First-principles data

r2SCAN+rVV10 predicts that the reaction Si-CH3 + H2O → Si-OH + CH4 of one molecule with one Si-CH3 bond in organosilicate glass (SiCOH) with CH3/Si = 1/3 (Si₃₀C₁₀O₅₅H₃₀ model) (attack on Si bonded to 3 O and 1 C, cleaving one 1.83 Å bond to C that carries 3 H and 1 Si, at 109°, 111° and 113° to that bond, site chosen for low TS energy) (remark: the glass is a bond-switching model) has a ZPVE contribution to the reactant-complex energy (w.r.t. the infinitely separated molecule and glass) of 0.07 eV, a zero-point energy correction to the transition-state energy relative to the free gas and the empty glass of -0.02 eV and a ZPE-corrected minus uncorrected reaction energy (relative to the free gas and the empty glass, by-product released to the gas phase) of 0.03 eV.
r2SCAN+rVV10 predicts that the reaction Si-O + H2 → Si-H + H-O of one molecule with one Si-O bond in BPSG with an atomic ratio B:P:Si = 3:2:14 (modeled as Si₂₈B₆P₄O₇₅) (one typical bond, r = 1.62 Å, θ(Si–O–Si) = 143°, nearest neighbors of attacked Si: 4 O, of leaving O: 2 Si) (remark: the glass is a bond-switching model) has a ZPVE contribution to the reactant-complex energy (w.r.t. the infinitely separated molecule and glass) of 0.10 eV and a ZPE-corrected minus uncorrected reaction energy (both measured from the free gas and the empty glass) of 0.25 eV.
r2SCAN+rVV10 gives the reaction Si-N + H2O → Si-OH + H-N of one molecule with one Si-N bond in a-SiCN:H (21 at.% H, Si₄₆N₃₂C₂₆H₂₈) (at one 1.79 Å bond picked for a low transition state and for a low product, with the attacked Si bonded to 1 H and 3 N, and the leaving N to 3 Si at angles of 89° and 120° to the bond) (remark: the glass is a bond-switching model; this glass's gap and easiest reactions may be those of defects) a ZPVE contribution to the reactant-complex energy (w.r.t. the infinitely separated molecule and glass) of 0.08 eV and a ZPE-corrected minus uncorrected reaction energy (both measured from the free gas and the empty glass) of 0.11 eV.
r2SCAN+rVV10 predicts that the reaction Si-H + H2O → Si-OH + H2 of one molecule with one Si-H bond in a-SiCN:H (39 at.% H, Si₃₆N₂₂C₂₈H₅₄) (Si–H 1.49 Å, one bond taken as typical, target Si bearing 1 H, 1 N and 2 C, outgoing H linked to 1 Si) (remark: the glass is a bond-switching model) has a ZPVE contribution to the reactant-complex energy (w.r.t. the infinitely separated molecule and glass) of 0.09 eV, a zero-point energy correction to the transition-state energy relative to the free gas and the empty glass of -0.02 eV and a ZPE-corrected minus uncorrected reaction energy (relative to the free gas and the empty glass, by-product released to the gas phase) of -0.14 eV.
r2SCAN+rVV10 gives the reaction Si-O + HCl → Si-Cl + H-O of one molecule with one Si-O bond in SiO₂ glass (one typical bond, r = 1.62 Å, θ(Si–O–Si) = 140°, nearest neighbors of attacked Si: 4 O, of leaving O: 2 Si) (remark: a learned potential made the glass) a ZPVE contribution to the reactant-complex energy (w.r.t. the infinitely separated molecule and glass) of 0.03 eV.
r2SCAN+rVV10 gives the reaction Si-Si + NH3 → Si-NH2 + H-Si of one molecule with one Si-Si bond in a-SiC:H (42 at.% H, Si₄₀C₄₄H₆₀) (at a representative 2.31 Å Si–Si bond, attacked Si coordinated by 1 H, 2 C and 1 Si, leaving Si by 2 C and 2 Si at 103°, 113° and 114° to the bond) (remark: the glass is a bond-switching model) a ZPVE contribution to the reactant-complex energy (w.r.t. the infinitely separated molecule and glass) of 0.07 eV and a ZPE-corrected minus uncorrected reaction energy (both measured from the free gas and the empty glass) of 0.02 eV.
r2SCAN+rVV10 gives the reaction Si-CH3 + HF → Si-F + CH4 of one molecule with one Si-CH3 bond in porous organosilicate glass (SiCOH) with two methyl groups to three Si (modelled as Si27C18O45H54) (at one 1.84 Å bond picked for a low transition state, with the attacked Si bonded to O at 1.62, O at 1.62, O at 1.63 and C at 1.84 Å, and the leaving C to H at 1.09, H at 1.10, H at 1.10 and Si at 1.84 Å at angles of 110°, 111° and 111° to the bond) (remark: the glass is a bond-switching model) a ZPVE contribution to the reactant-complex energy (w.r.t. the infinitely separated molecule and glass) of 0.08 eV, a zero-point energy correction to the transition-state energy relative to the free gas and the empty glass of -0.01 eV and a ZPE-corrected minus uncorrected reaction energy (relative to the free gas and the empty glass, by-product released to the gas phase) of 0.04 eV.
r2SCAN+rVV10 gives the reaction P-O + HCl → P-Cl + H-O of one molecule with one P-O bond in amorphous phosphosilicate with a 1:8 phosphorus-to-silicon atom ratio (represented by Si₃₂P₄O₇₄) (at one P–O–Si linkage of 143° chosen for a low-energy product, scissile bond 1.58 Å, 4 O around the attacked P, 1 P and 1 Si around the leaving O) (remark: the glass is a bond-switching model) a ZPVE contribution to the reactant-complex energy (w.r.t. the infinitely separated molecule and glass) of 0.06 eV and a ZPE-corrected minus uncorrected reaction energy (both measured from the free gas and the empty glass) of 0.14 eV.
r2SCAN+rVV10 predicts that the reaction Si-C + NH3 → Si-NH2 + H-C of one molecule with one Si-C bond in amorphous SiBCN with 8% H (modelled as Si28B24N54C8H10) (at one 1.93 Å bond picked for a low transition state, with the attacked Si bonded to 3 N and 1 C, and the leaving C to 2 B and 2 Si at angles of 95°, 112° and 129° to the bond) (remark: the glass is a bond-switching model; this glass's gap and easiest reactions may be those of defects) has a ZPVE contribution to the reactant-complex energy (w.r.t. the infinitely separated molecule and glass) of 0.15 eV, a zero-point energy correction to the transition-state energy relative to the free gas and the empty glass of 0.08 eV and a ZPE-corrected minus uncorrected reaction energy (both measured from the free gas and the empty glass) of 0.11 eV.
r2SCAN+rVV10 predicts that the reaction Si-O + H2O → Si-OH + H-O of one molecule with one Si-O bond in amorphous Si4O5N2 (at one 1.62 Å bond picked as typical, with the attacked Si bonded to 3 O and 1 N, and the leaving O to 2 Si at an angle of 124° to the bond) (remark: a learned potential made the glass) has a ZPVE contribution to the reactant-complex energy (w.r.t. the infinitely separated molecule and glass) of 0.09 eV.
r2SCAN+rVV10 predicts that the reaction Si-OH + H2 → Si-H + H2O of one molecule with one Si-OH bond in SiO₂ (amorphous, Si:OH = 6:1, model formula Si₃₆O₇₅H₆) (single reaction site chosen for low E_product, 1.6 Å bond, first shell of attacked Si: 4 O, of leaving O: 1 H and 1 Si, θ(Si–O–H) = 118°) (remark: the glass is a bond-switching model) has a ZPVE contribution to the reactant-complex energy (w.r.t. the infinitely separated molecule and glass) of 0.03 eV and a ZPE-corrected minus uncorrected reaction energy (relative to the free gas and the empty glass, by-product released to the gas phase) of 0.15 eV.
r2SCAN+rVV10 gives the reaction Ti-O + NH3 → Ti-NH2 + H-O of one molecule with one Ti-O bond in amorphous TiO2 (at one 1.78 Å bond picked for a low transition state, with the attacked Ti bonded to 5 O, and the leaving O to 2 Ti at an angle of 131° to the bond) (remark: a learned potential made the glass) a ZPVE contribution to the reactant-complex energy (w.r.t. the infinitely separated molecule and glass) of 0.15 eV.
r2SCAN+rVV10 predicts that the reaction Si-C + H2 → Si-H + H-C of one molecule with one Si-C bond in Si₄₂C₁₀O₆₄ model of amorphous silicon oxycarbide containing 9 at.% carbon and no hydrogen (at one 2.05 Å Si–C bond selected for a low transition-state energy, attacked Si coordinated by 2 O and 2 C, leaving C by 4 Si at 100°, 101° and 113° to that bond) (remark: the glass is a bond-switching model) has a ZPVE contribution to the reactant-complex energy (w.r.t. the infinitely separated molecule and glass) of 0.02 eV and a ZPE-corrected minus uncorrected reaction energy (both measured from the free gas and the empty glass) of 0.30 eV.
r2SCAN+rVV10 gives the reaction As-As + H2O → As-OH + H-As of one molecule with one As-As bond in amorphous As2Se3 (at one 2.57 Å bond picked as typical, with the attacked As bonded to 2 Se and 1 As, and the leaving As to 2 Se and 1 As at angles of 96° and 97° to the bond) (remark: a learned potential made the glass) a ZPVE contribution to the reactant-complex energy (w.r.t. the infinitely separated molecule and glass) of 0.07 eV and a ZPE-corrected minus uncorrected reaction energy (both measured from the free gas and the empty glass) of -0.01 eV.
r2SCAN+rVV10 predicts that the reaction Si-CH3 + HCl → Si-Cl + CH4 of one molecule with one Si-CH3 bond in methyl-terminated OSG (SiCOH) with Me/Si = 1.0 (Si₂₂C₂₂O₃₃H₆₆ cell) (for one 1.85 Å Si–C bond selected for low product energy, attacked Si coordinated by 2 O and 2 C, leaving C by 3 H and 1 Si, at 110°, 111° and 112° to the breaking bond) (remark: the glass is a bond-switching model) has a ZPVE contribution to the reactant-complex energy (w.r.t. the infinitely separated molecule and glass) of 0.06 eV, a zero-point energy correction to the transition-state energy relative to the free gas and the empty glass of 0.06 eV and a ZPE-corrected minus uncorrected reaction energy (relative to the free gas and the empty glass, by-product released to the gas phase) of 0.08 eV.
r2SCAN+rVV10 gives the reaction Si-N + HF → Si-F + H-N of one molecule with one Si-N bond in amorphous SiOCN with 11% H (modelled as Si40O40N18C10H14) (at one 1.75 Å bond picked for a low product, with the attacked Si bonded to 2 O and 2 N, and the leaving N to 3 Si at angles of 125° and 126° to the bond) (remark: the glass is a bond-switching model) a ZPVE contribution to the reactant-complex energy (w.r.t. the infinitely separated molecule and glass) of 0.07 eV, a zero-point energy correction to the transition-state energy relative to the free gas and the empty glass of 0.03 eV and a ZPE-corrected minus uncorrected reaction energy (both measured from the free gas and the empty glass) of 0.12 eV.